1. Au₂Cu₂InSn (100) surface (I4mm, #107), 6.0 Å thick film: PET-MAD-S 1.6 (machine-learned potential) surface energy per unit area 0.90 J/m²
2. WMo₃S₆Se₂ (Pmm2, #25), point defect Bi_{Se}, 1/4 substitution: DFT (LDA) (remark: doubtful: it includes the strain energy of another functional's geometry) substitutional energy 2.17 eV
3. HZO (I4₁/a, #88), neutral point defect Hfᵢ, 24-atom supercell: DFT (PBE) calculated maximum bandgap in the neighbourhood of the Fermi energy 2.467 eV, calculated occupied-unoccupied gap 0.641 eV
4. KO3Cl phase II (R3m): r²SCAN+D3(BJ)-ATM mean clamped-ion dielectric constant 2.413, n∞ (orientational average) 1.554, optical birefringence (extraordinary minus ordinary) -0.120 [lab value: KO3Cl (P21/m): size of the birefringence 0.115 (at 589 nm); KO3Cl (monoclinic, P21/m): refractive index 1.409 (at 589 nm, lower of two listed indices)]
5. Li4Cl3Br (C2/m): DFT (PBEsol) θD from elastic constants 372.9 K
6. K₃RbNa₄Te₄ (P-43m, #215): DFT (PBEsol) θD from elastic constants 136.3 K
7. YScAl₂O₆ (R32, #155): RPBE electron band mass 2.66 m0
8. half-Heusler LiCdAs (F-43m), (110) surface, 6.7 Å film: DFT (PBEsol) (remark: doubtful: it includes the strain energy of another functional's geometry) surface energy per unit area 0.67 J/m²